Computed values

We ran PBE on rhombohedral Ga5PAs4(11-20) in R3m (t_film = 6.0 Å) and found that its nearest-neighbor distance averaged over all atoms is 2.442 Å, its separation of the film's two opposite outermost atomic planes is 4.555 Å and its smallest interatomic separation is 2.348 Å.

When an ultrathin sheet of tetragonal FeSe in P4/nmm (thickness of 4 layers) is calculated with rev-vdW-DF2 (remark: doubtful), the nearest-neighbor distance averaged over all atoms is 2.300 Å, the z_max − z_min of the atomic positions is 19.33 Å and the average spacing between adjacent layers is 5.504 Å.

When delta′-NbN(10-10) in P63/mmc (t_film = 5.1 Å) is calculated with PBEsol, the nearest-neighbor distance averaged over all atoms is 2.115 Å, the separation of the film's two opposite outermost atomic planes is 3.781 Å and the smallest interatomic separation is 2.100 Å.

When the (010) surface of Ba2LaNbO6 in C2/m (12.1 Å film) is calculated with PBEsol, the nearest-neighbor distance averaged over all atoms is 2.152 Å, the separation of the film's two opposite outermost atomic planes is 11.32 Å and the smallest interatomic separation is 1.825 Å.

We ran PBE on rocksalt TaC(1 1 0) in Fm-3m (t_film = 7.9 Å) and found that its nearest-neighbor distance averaged over all atoms is 2.155 Å, its separation of the film's two opposite outermost atomic planes is 6.352 Å and its smallest interatomic separation is 2.096 Å.

When pyrite-type PdSe2(0 1 0) (t_film = 9.4 Å) is calculated with LDA, the nearest-neighbor distance averaged over all atoms is 2.439 Å, the separation of the film's two opposite outermost atomic planes is 7.648 Å and the smallest interatomic separation is 2.382 Å.

We ran PBE on rhombohedral Cu3Ag2Cl4Br(11-20) in R3m (t_film = 7.9 Å) and found that its nearest-neighbor distance averaged over all atoms is 2.343 Å, its separation of the film's two opposite outermost atomic planes is 7.651 Å and its smallest interatomic separation is 2.128 Å.

When the (11-20) surface of CdZnSe2 in P3m1 (8.3 Å film) is calculated with PBEsol, the nearest-neighbor distance averaged over all atoms is 2.451 Å, the separation of the film's two opposite outermost atomic planes is 6.896 Å and the smallest interatomic separation is 2.372 Å.

We ran PBE on a (100) film of CoPt2Ni3 (about 13 Å thick (on the ordered crystal's own axes), with Al for the outermost Pt) and found that its nearest-neighbor distance averaged over all atoms is 2.500 Å, its z_max − z_min of the atomic positions is 10.57 Å and its first-neighbor distance from a substitutional site to the film's host atoms is 2.503 Å.

When cubic MnTe(1 1 0) in Fm-3m (t_film = 9.9 Å) is calculated with PBEsol (remark: not the ground state), the nearest-neighbor distance averaged over all atoms is 2.721 Å, the separation of the film's two opposite outermost atomic planes is 7.971 Å and the smallest interatomic separation is 2.678 Å.

We ran PBE on monoclinic ZrHfO4(1 0 0) in P21 (t_film = 10.2 Å) and found that its nearest-neighbor distance averaged over all atoms is 2.045 Å, its separation of the film's two opposite outermost atomic planes is 9.383 Å and its smallest interatomic separation is 1.947 Å.

When an ultrathin sheet of rhombohedral PbSb2Te4 in R-3m (1L) is calculated with r2SCAN+rVV10, the nearest-neighbor distance averaged over all atoms is 3.084 Å, the z_max − z_min of the atomic positions is 11.22 Å and the lattice parameter a is 4.346 Å.

We ran PBEsol on a (100)-oriented film of MoWSi4 (t_film ≈ 8 Å, surface ∥ parent {001}_tet, Al replacing the outermost Si) and found that its nearest-neighbor distance averaged over all atoms is 2.588 Å, its z_max − z_min of the atomic positions is 6.579 Å and its first-neighbor distance from a substitutional site to the film's host atoms is 2.617 Å.

When tetragonal NiFe2NO(1 1 0) in I4mm (t_film = 5.9 Å) is calculated with PBE, the nearest-neighbor distance averaged over all atoms is 1.899 Å, the separation of the film's two opposite outermost atomic planes is 4.173 Å and the smallest interatomic separation is 1.815 Å.

We ran PBEsol on the (110) surface of HfZrC2 in P4/mmm (4.6 Å film) and found that its nearest-neighbor distance averaged over all atoms is 2.199 Å, its separation of the film's two opposite outermost atomic planes is 2.232 Å and its smallest interatomic separation is 2.173 Å.

We ran PBEsol on orthorhombic Al4Ni3Pt(1 0 0) in Cmmm (t_film = 5.8 Å) and found that its nearest-neighbor distance averaged over all atoms is 2.417 Å, its separation of the film's two opposite outermost atomic planes is 5.353 Å and its smallest interatomic separation is 2.378 Å.

We ran PBE on a (110) film of Nb (about 9 Å thick, with W for the outermost Nb) and found that its nearest-neighbor distance averaged over all atoms is 2.673 Å, its z_max − z_min of the atomic positions is 6.609 Å and its first-neighbor distance from a substitutional site to the film's host atoms is 2.673 Å.

When a (0001)-oriented film of TaGe2 (~9 Å thick, outermost Ta replaced by V) is calculated with PBEsol, the nearest-neighbor distance averaged over all atoms is 2.572 Å, the z_max − z_min of the atomic positions is 6.950 Å and the first-neighbor distance from a substitutional site to the film's host atoms is 2.478 Å.

We ran PBE on the (11-20) surface of Cd3SSeTe in P3m1 (8.8 Å film) and found that its nearest-neighbor distance averaged over all atoms is 2.608 Å, its separation of the film's two opposite outermost atomic planes is 7.650 Å and its smallest interatomic separation is 2.502 Å.

When the (111) surface of Au in Im-3m (7.5 Å film) is calculated with PBEsol, the nearest-neighbor distance averaged over all atoms is 2.727 Å, the separation of the film's two opposite outermost atomic planes is 6.088 Å and the smallest interatomic separation is 2.697 Å.

When tetragonal Mo4W(1 1 0) in I4/m (t_film = 9.9 Å) is calculated with LDA, the nearest-neighbor distance averaged over all atoms is 2.605 Å, the separation of the film's two opposite outermost atomic planes is 8.451 Å and the smallest interatomic separation is 2.543 Å.

When tetragonal MoTiN(1 0 0) in I-4m2 (t_film = 8.5 Å) is calculated with PBE, the nearest-neighbor distance averaged over all atoms is 2.052 Å, the separation of the film's two opposite outermost atomic planes is 6.892 Å and the smallest interatomic separation is 2.003 Å.

We ran PBE on trigonal FeTiS2(10-10) in P-3m1 (t_film = 5.8 Å) and found that its nearest-neighbor distance averaged over all atoms is 2.379 Å, its separation of the film's two opposite outermost atomic planes is 4.781 Å and its smallest interatomic separation is 2.344 Å.

We ran r2SCAN on tetragonal GeSi2C2Sn(1 0 0) in I-4m2 (t_film = 5.2 Å) and found that its nearest-neighbor distance averaged over all atoms is 2.014 Å, its separation of the film's two opposite outermost atomic planes is 4.553 Å and its smallest interatomic separation is 1.829 Å.